First-principles data

At the r²SCAN level, Gaᵢ migration in TaSi₂ (P6₂22) (remark: not checked against measurements) shows a diffusion barrier along [001] of 0.69 eV, an activation energy for migration in three dimensions of 0.72 eV, a solution energy at the highest saddle point, relative to bulk Ga of 5.06 eV, an E_int − E_min, with E_int for the true interstitial and E_min for the lowest-energy form, on a host site of 0.15 eV and an interstitial migration energy Em along a path that never takes a substitutional site of 1.61 eV.
At the HSE06 level, Os_Al in α-Al₂O₃ (charge +3, spin 1, about C1 symmetry, nucleus: Al with 6 O at 1.79 to 2.10 Å, 2.92 Å from the atom with the most spin) (remark: the isotropic part lacks core polarization) shows an isotropic ²⁷Al HFCC of 7.99 MHz and a ²⁷Al anisotropic hyperfine constant b (A∥ = a + 2b) of 1.19 MHz.